First-principles data

compound, space group, functional, remark, excess enthalpy over a mechanical mixture of Cm Ge₂Sb₂Se₂Te₃ and Cm Ge₂Sb₂Se₂S₃ [meV per atom]
Ge₂Sb₂Se₂Te₂S, Cm, HSEsol, doubtful: it includes the strain energy of another functional's geometry, 32.86
Ge₂Sb₂Se₂TeS₂, Cm, HSEsol, doubtful: it includes the strain energy of another functional's geometry, 29.32